- Ta (space group Im-3m, #229), in hydrostatic tension: RPBE stress under hydrostatic tension at 0.8% mean linear strain 4.28 GPa, stress under hydrostatic tension at 2% mean linear strain 9.96 GPa, stress under hydrostatic tension at 4% mean linear strain 17.7 GPa, stress under hydrostatic tension at 6% mean linear strain 23.5 GPa